First-principles data

| formula | symmetry | system | method | remark | result |
|---|---|---|---|---|---|
| the gas-phase dissociation SiH2FCl⁺ → SiH2F⁺ + Cl | - | - | ωB97M-V//ωB97X-D3(BJ) | not checked against measurements | reaction energy for dissociation at 0 K 1.36 eV |
| Ir(111) with a quarter monolayer of O adsorbed at fcc hollows in a (2×2) pattern | - | N atom (in N2; bonded to N, and to Ir of the surface) of reacted N2O (split into N2 (on Ir) and O (on Ir)), coverage 0.98 per nm² | RPBE ΔSCF on r²SCAN+rVV10 geometries | not checked against measurements; other products may be lower | N 1s XPS chemical shift referenced to N bonded to N in gas-phase N2O, with the work function of the surface without adsorbate added -2.42 eV |
| interstitial oxygen in an m-HfO2(001) stack contacted on both sides by TiN(111) electrodes | - | 1.3 Å from the electrode's outer plane at interface 2, 6.3×10¹³ per cm² | HSE06 | one site in one model; not checked against measurements | E_f(EF,electrode) relative to molecular O2 -5.34 eV |
| bare TiN(100) | - | ordered monolayer of the phosphonic acid C10H6F17O3P (R-PO(OH)2 → RPO3* + H2, R = 1H,1H,2H,2H-perfluorodecyl), 2.8 molecules per nm², 1 per cell | rev-vdW-DF2 | this kind of calculation missed its lab check; such changes were mostly too negative | overlayer-induced change in work function ΔW 2.35 eV |
| calcium gallium nitride (CaGaN) | P4/nmm | r2SCAN structure | HSE06 + Boltzmann transport with a constant relaxation time | the same calculation in r2SCAN missed its lab check on Hall coefficients for a constant mean free path; so anisotropic that a polycrystal's value can lie far from the mean | ordinary Hall coefficient R0 at 295 K in a weak field parallel to a (negative for electron-like carriers) -10.3 ×10⁻¹⁰ m³/C; low-field ordinary Hall coefficient RH at 295 K for B ∥ c -0.654 ×10⁻¹⁰ m³/C; 295 K ordinary Hall coeff. (low field, avg. over directions, − for electrons, + for holes) -7.07 ×10⁻¹⁰ m³/C |
| HCl-induced splitting of Si(OSiH3)F2-OSiH3 (SiO2 model cluster) at its Si–O bond under aqueous conditions | - | 3 further explicit waters, etchant at 1 mol/L, its parts already together, associative path | r²SCAN-D4/SMD//B3LYP-D4 | this method missed its lab check | complexation free energy at 25 °C (reactant complex minus separated reactants) 23.1 kJ/mol; G_rel of the 1st TS (forming Si–O bond, 25 °C, zero at separated reactants) 61.9 kJ/mol; ΔG for forming the first intermediate, an adduct, from the separate reactants at 25 °C 52.9 kJ/mol; relative Gibbs energy of TS2 (Si-Cl formation and H transfer, 25 °C, separated reactants = 0) 90.6 kJ/mol; relative free energy at 25 °C of the adduct formed as the second intermediate, with the sum of the isolated reactants set to zero 85.2 kJ/mol; free energy at 25 °C of the third activated complex (cleavage of the Si-O bond) with the separated reactants taken as zero 99.6 kJ/mol |
| gaseous dmap | - | name: 1-dimethylamino-2-propoxyl radical | ωB97M-V without VV10//ωB97X-D3(BJ) | - | dipole moment 2.08 D |
| amorphous HfO2 with 6.7 OH per nm² | - | reaction O-H* + Ru(EtCp)2 → O-Ru(EtCp)* + EtCpH (Ru(EtCp)2 = bis(ethylcyclopentadienyl)ruthenium) at a full inhibitor layer of butylphosphonic acid (bound by BuPO3H2 + OH* → PC4H10O3* + H2O; 3.3 per nm²), 1.19 nm² cell, gas at 10 Pa | transition-state theory on ωB97M-V//r²SCAN+rVV10 | not checked against measurements; one patch of a glass that a learned potential made; with estimated vibrations | log10 of the net rate per site in s⁻¹ at 150 °C, ignoring competing reactions -36.8; log10 of the net rate per site in s⁻¹ at 250 °C, ignoring competing reactions -30.1; log10 of the net rate per site in s⁻¹ at 350 °C, ignoring competing reactions -25.5 |
| hydrogen interstitial near the heterointerface of an amorphous HfO2 film on amorphous SiO2 | - | 0.8 Å into the amorphous SiO2 from interface 1, bonded to 1 O at charge +1, bonded to 1 Hf at charge -1, Fermi level at the VBM of amorphous HfO2, against H2 molecules | HISS | one site in one model; includes a wider rearrangement of the stack; not converged with the cell's size; not checked against measurements | E^f (q = -1) 4.90 eV |
| C_Se defect in a free-standing InSe monolayer | - | - | HSE06 | such sites, shapes and spins missed their lab check | total magnetic moment (spin only) in charge state +2 0.0 μ_B; minimum C–In distance for defect charge +2 2.16 Å; Bader charge on C (q = +2) -1.37 e; total magnetic moment (spin only) in charge state +1 1 μ_B; minimum C–In distance for defect charge +1 2.14 Å; Bader charge on C (q = +1) -1.36 e |
| gadolinium-doped ZrO2, monoclinic P21/c polymorph, 12.5% cation-site substitution, 3.12% of O sites vacant as compensation | - | clamped to the polar phase's (001) plane at 0% biaxial strain, in its own lowest orientation, one quasi-random Zr28Gd4O62 cell | PBEsol | not checked against measurements | smallest pseudocubic lattice constant 5.099 Å; middle pseudocubic lattice parameter 5.279 Å; max(apc, bpc, cpc) 5.327 Å |
| gaseous Si(OH)(OtBu) | - | name: (tert-butoxo)(hydroxo)silicon | ωB97M-V//ωB97X-D3(BJ) | - | change in cation energy upon geometry optimization from the neutral structure -0.64 eV |